Calculated properties

InNb6Te3Se5 (#174) by DFT-r2SCAN → plasma frequency 1.93 eV, rms Fermi velocity 3.41 ×10⁵ m/s, resistivity times mean free path 48.2 ×10⁻¹⁶ Ω m², lowest plasma frequency 0.60 eV, highest plasma frequency 3.23 eV, resistivity times mean free path along best axis 17.8 ×10⁻¹⁶ Ω m²
CoSn4 (P4/mmm) by DFT-r2SCAN → plasma frequency 3.67 eV, rms Fermi velocity 5.54 ×10⁵ m/s, resistivity times mean free path 21.7 ×10⁻¹⁶ Ω m², lowest plasma frequency 3.64 eV, highest plasma frequency 3.73 eV, resistivity times mean free path along best axis 19.2 ×10⁻¹⁶ Ω m²
Y2ScPtGa3Ge2 (#38) by DFT-r2SCAN → plasma frequency 3.27 eV, rms Fermi velocity 4.09 ×10⁵ m/s, resistivity times mean free path 20.5 ×10⁻¹⁶ Ω m², lowest plasma frequency 3.08 eV, highest plasma frequency 3.58 eV, resistivity times mean free path along best axis 17.8 ×10⁻¹⁶ Ω m²
SmTl (#221) by DFT-r2SCAN → plasma frequency 3.76 eV, rms Fermi velocity 4.84 ×10⁵ m/s, resistivity times mean free path 24.2 ×10⁻¹⁶ Ω m²
Mg3Ag4 (#139) by DFT-r2SCAN → plasma frequency 7.75 eV, rms Fermi velocity 12.0 ×10⁵ m/s, resistivity times mean free path 10.1 ×10⁻¹⁶ Ω m²
HfNbNi2Si4 (#99) by DFT-r2SCAN → plasma frequency 2.69 eV, rms Fermi velocity 3.59 ×10⁵ m/s, resistivity times mean free path 26.3 ×10⁻¹⁶ Ω m², lowest plasma frequency 2.24 eV, highest plasma frequency 2.88 eV, resistivity times mean free path along best axis 23.1 ×10⁻¹⁶ Ω m²
BaCa2Ga2Ge2 (Immm) by DFT-r2SCAN → plasma frequency 2.59 eV, rms Fermi velocity 5.13 ×10⁵ m/s, resistivity times mean free path 38.2 ×10⁻¹⁶ Ω m², lowest plasma frequency 1.11 eV, highest plasma frequency 3.44 eV, resistivity times mean free path along best axis 22.1 ×10⁻¹⁶ Ω m²
Ba2AgAu2 (Immm) by DFT-r2SCAN → plasma frequency 3.62 eV, rms Fermi velocity 5.36 ×10⁵ m/s, resistivity times mean free path 21.5 ×10⁻¹⁶ Ω m², lowest plasma frequency 3.37 eV, highest plasma frequency 3.94 eV, resistivity times mean free path along best axis 18.1 ×10⁻¹⁶ Ω m²
CaSc5Ga6 (#12) by DFT-r2SCAN → plasma frequency 3.24 eV, rms Fermi velocity 4.01 ×10⁵ m/s, resistivity times mean free path 20.9 ×10⁻¹⁶ Ω m², lowest plasma frequency 3.03 eV, highest plasma frequency 3.39 eV, resistivity times mean free path along best axis 17.3 ×10⁻¹⁶ Ω m²
Na3Cu4S4 (#55) by DFT-r2SCAN → plasma frequency 2.03 eV, rms Fermi velocity 3.04 ×10⁵ m/s, resistivity times mean free path 42.3 ×10⁻¹⁶ Ω m², lowest plasma frequency 0.26 eV, highest plasma frequency 3.50 eV, resistivity times mean free path along best axis 14.5 ×10⁻¹⁶ Ω m²
Zr4CO (#10) by DFT-r2SCAN → plasma frequency 2.98 eV, rms Fermi velocity 2.86 ×10⁵ m/s, resistivity times mean free path 17.5 ×10⁻¹⁶ Ω m², lowest plasma frequency 2.49 eV, highest plasma frequency 3.23 eV, resistivity times mean free path along best axis 15.1 ×10⁻¹⁶ Ω m²
MgAu8Sn2 (#71) by DFT-r2SCAN → plasma frequency 5.55 eV, rms Fermi velocity 8.89 ×10⁵ m/s, resistivity times mean free path 15.0 ×10⁻¹⁶ Ω m², lowest plasma frequency 5.06 eV, highest plasma frequency 6.12 eV, resistivity times mean free path along best axis 12.8 ×10⁻¹⁶ Ω m²